Within HSE06-D3(BJ)//r2SCAN+rVV10, the reaction O-H* + WF6 → O-WF5* + HF at a full inhibitor layer of acetic acid (bound by AcOH + OH* → C2H3O2* + H2O; 5.4 per nm²) on a-Al2O3 slab with 7.2 surface OH per nm² (1.11 nm² supercell) (remark: not checked against measurements; one patch of a glass that a learned potential made; the reference layer relaxed to a lower form; the slab has a lower form) is found to have a reaction energy including product desorption, relative to the separated reactants of 1.22 eV.
The etch step (*O)3HfF + HCl(g) → (*O)2HfClF···*OH (HCl adding across the Hf-O back bond; Hf in place of the reacting Si atom) on α-cristobalite SiO2(101) with 4.9 single silanols per nm² (1.63 nm² cell) was studied in HSE06-D3(BJ)//r2SCAN+rVV10 (remark: not checked against measurements), where its energy of the product state with respect to the non-interacting reactants equals -0.68 eV and its product energy relative to the separated reactants at the best site found equals -0.98 eV.
The reaction Ga(CH3)3(g) → Ga(CH3)2* + CH3* (dissociative adsorption) at two neighbouring rebonded atoms at a step's foot (bare Si and bare Si) on stepped Si(001)-(2×1) with rebonded SB steps, H-terminated except at the reaction site (4.73 nm² surface cell) was studied in r2SCAN+rVV10 (remark: not checked against measurements), where its overall reaction energy, from the separated reactants to the product equals -3.01 eV.
Within optB88-vdW//rev-vdW-DF2, the reaction COH* → CO* + H* on Si-terminated tetragonal MoSi2(112) (remark: not checked against measurements) is found to have a surface reaction energy ΔE, each adsorbate in its own cell of -0.47 eV.
Within r2SCAN+rVV10, the reaction Si-N + NH3 → Si-NH2 + H-N of one molecule with one Si-N bond in silicon-rich amorphous SiN:H network in which H makes up 13% of the atoms (Si52N56H16 cell) (a single typical 1.75 Å bond between the attacked Si (bound to 4 N) and the leaving N (bound to 3 Si, angles to the bond 118° and 127°)) (remark: this method missed its lab check on reaction energies; the glass is a bond-switching model; the attacked bond doesn't fully break) is found to have a ΔrE relative to the infinitely separated molecule and glass, negative if exoergic of 1.70 eV.
Within r2SCAN+rVV10//rev-vdW-DF2, CH2C(O)NC* dissociation into CH2CO* and CN* on Ni(111) (remark: not checked against measurements) is found to have a surface reaction energy ΔE, each adsorbate in its own cell of -0.23 eV.
Within r2SCAN+rVV10//rev-vdW-DF2, the reaction Al(dmap)(CH3)* → Al(dmap)* + CH3* on Cu(111) (dmap: 1-dimethylamino-2-propoxide) (remark: this method puts whole depositions too far uphill) is found to have a surface reaction energy ΔE, each adsorbate in its own cell of 0.36 eV.
Within optB88-vdW//rev-vdW-DF2, the reaction CH3NCH2CHN(CH2)CH3* → CH3NCH2CH* + CH3NCH2* on Ni/Si-terminated NiSi(111) (remark: not checked against measurements) is found to have a surface reaction energy ΔE, each adsorbate in its own cell of -1.43 eV.